Calculated properties

According to DFT (PBE), Mg3Be3Zn2S8 (C2/m) (2 GPa) has a longest Mg bond length in the first coordination shell of 2.928 Å and a volume change of -4.406 %.

At the MACE-MPA-0 (machine-learned potential) level, Al4Sb3P (P-43m) shows a ΔHf of -0.24 eV/atom.